Simulation summary

crystal	space group	theory	net magnetization [μB per atom]
Mn5Pd6Sb	P2/m	DFT (r2SCAN)	0.00
monoclinic LiTl2Pu3O12	C2/m	r2SCAN+U	0.06
K2UI5	Pnma	r2SCAN+U	0.38
Ce6Mg23Ge	Fm-3m	DFT (r2SCAN)	0.09